Simulation summary

## tetragonal FePd6Sb (space group P4/mmm, No. 123)
SevenNet-0 (machine-learned potential) results
volume: 16 Å³/atom

## monoclinic Y2FeCoGe4 (space group C2, No. 5), C2 ordering
DFT-r2SCAN results
remark: doubtful: the cells may differ in a second way, such as a distortion that only some of them made, so their differences needn't come from the stated change
energy relative to the Amm2 order: -2.325 meV/atom

## triclinic C6H6In2Cl2Se4 (space group P-1, No. 2), at 1 gigapascals
r²SCAN+D4 results
electron effective mass: 1.00 m_e

## rhombohedral FeCl2F6 (space group R-3, No. 148), at 3 gigapascals
DFT-PBEsol results
magnetic moment: 0.2 μB/atom

## Zn8SeTe7 (space group Pmm2)
BEEF-vdW results
electron effective mass: 0.09 m_e

## trigonal TiMo3S6Te2 (space group P3m1, No. 156), (0001)-plane biaxial strain: -1.6%
HSE06+D3(BJ) results
density of states within about 0.4 eV of the Fermi level: 0.141 states/eV per atom

## CsPdO6Br (space group P312), on the lattice of CsPdO6I
DFT-PBEsol results
calculated smallest direct gap: 1.094 eV

## tetragonal ordered InAs0.5P0.5 (space group P4/mmm, No. 123), +2.25% shear deformation between [001] and [110]
rVV10 results
density of states within about 0.2 eV of the Fermi level: 0.623 states/eV per atom
mean Fermi velocity: 6.371 10⁵ m/s

## In2GaAlSb4 (space group P3m1)
DFT-PBEsol results
bulk modulus: 47 GPa

## tetragonal Rb2In2PbSn (space group P4mm, No. 99)
DFT (LDA) results
remark: doubtful
density of states within about 0.2 eV of the Fermi level: 0.234 states/eV per atom

## Ti4MnCu3 (space group P4/mmm)
MACE-MPA-0 (machine-learned potential) results
elastic constant C44: 56.65 GPa
Poisson's ratio (Hill average): 0.354
longitudinal speed of sound in a polycrystal: 5.248 km/s
transverse speed of sound in a polycrystal: 2.492 km/s
elastic Debye temperature: 345.1 K

## trigonal Nb10Pb7 (space group P-31m, No. 162), (0001)-plane biaxial strain: -2.4%
PET-MAD-S 1.6 (machine-learned potential) results
energy relative to the unstrained cell: 16.12 meV/atom
mean in-plane stress, positive in tension: -5.044 GPa

## tetragonal LiLuO2 (space group I41/amd, No. 141), (110)-plane biaxial strain: -0.75%
PET-OMat-S (machine-learned potential) results
volume: 12 Å³/atom

## monoclinic W18O49, +1.5% (001) biaxial strain, out-of-plane dimension fixed
r²SCAN+SOC results
density of states within about 0.4 eV of the Fermi level: 0.189 states/eV per atom
energy relative to the unstrained cell: 10.30 meV/atom
mean in-plane stress, positive in tension: 8.091 GPa

## cubic LiHfCoGe (space group F-43m, No. 216), in the unit cell of LiHfIrGe
DFT-PBEsol results
largest spin moment on one atom: 0.000 μB
Poisson's ratio (Hill average): 0.229
longitudinal speed of sound in a polycrystal: 4.197 km/s
transverse speed of sound in a polycrystal: 2.489 km/s
elastic Debye temperature: 334.4 K

## tetragonal MoRh (space group P4/mmm, No. 123)
DFT-r2SCAN results
density of states within about 0.2 eV of the Fermi level: 0.489 states/eV per atom
mean Fermi velocity: 7.598 10⁵ m/s

## orthorhombic La2Ir2Ag (space group Cmmm, No. 65)
MACE-MPA-0 (machine-learned potential) results
lowest optical phonon at the zone centre (negative if imaginary): 52.84 cm⁻¹

## orthorhombic AgC2N3 (space group Cmcm, No. 63), ε = +2% along [001], all other strain components zero
DFT-HSE06 results
remark: doubtful
hole mass (harmonic mean over directions): 1.395 m_e

## trigonal Hf9Ta2NbO3 (space group P-3m1, No. 164), ε = -2.25% along [0001], all other strain components zero
PET-OMat-S (machine-learned potential) results
energy relative to the unstrained cell: 8.026 meV/atom
uniaxial stress, positive in tension: -6.579 GPa

## monoclinic Sr2Zn2As3 (space group C2/m, No. 12), (001)-plane biaxial strain: -2.4%
DFT-PBEsol results
energy relative to the unstrained cell: 10.19 meV/atom
mean in-plane stress, positive in tension: -2.791 GPa

## orthorhombic Ti2IrAl3 (space group Cmmm, No. 65)
DFT (LDA) results
density of states within about 0.2 eV of the Fermi level: 0.677 states/eV per atom

## monoclinic TaNbPdS6 (space group Cm, No. 8)
rev-vdW-DF2 results
remark: doubtful: it includes the strain energy of another functional's geometry
formation energy: -1.0 eV/atom

## ZnWO4 (space group P2/c)
DFT-HSE06 results
calculated smallest direct gap: 4.355 eV

## trigonal MgSb4Te7 (space group P-3m1, No. 164)
DFT-HSE06 results
calculated band gap: 0.6 eV

## cubic TiCoSi (space group F-43m, No. 216)
DFT-PBEsol results
calculated band gap: 0.0 eV

## tetragonal Rb2MoOCl5 (space group I4mm, No. 107), +2% (110) biaxial strain, out-of-plane dimension fixed
DFT (LDA) results
largest spin moment on one atom: 0.765 μB

## Nb3Si2 (space group P4/mbm)
PET-OMat-S (machine-learned potential) results
volume: 16 Å³/atom

## rhombohedral Ga2Al3NAs4 (space group R3m, No. 160)
SevenNet-l3i5 (machine-learned potential) results
formation energy: -0.4 eV/atom

## monoclinic ordered TiSi0.5Ge0.5 (space group C2/m, No. 12)
PET-OMat-S (machine-learned potential) results
shear modulus (Hill average): 44.43 GPa
Young's modulus (Hill average): 118.8 GPa
Poisson's ratio (Hill average): 0.337
longitudinal speed of sound in a polycrystal: 5.846 km/s
transverse speed of sound in a polycrystal: 2.902 km/s
elastic Debye temperature: 389.2 K

## Co4Al2Si3Ge (space group Cm)
DFT-PBEsol results
density of states within about 0.2 eV of the Fermi level: 0.305 states/eV per atom

## orthorhombic CsPbBr3 (space group Pnma), -0.8% uniaxial strain along [010]
DFT-r2SCAN results
onset of strong absorption (10 per μm): 4.198 eV
reflectance at 589 nm: 12.49 %
refractive index at 589 nm: 2.093
extinction coefficient at 589 nm: 0.000
refractive index at 193 nm: 1.249
extinction coefficient at 193 nm: 1.496

## LuScTa2O8 (space group P2), +0.75% biaxial strain in the (100) plane
DFT-r2SCAN results
volume: 12 Å³/atom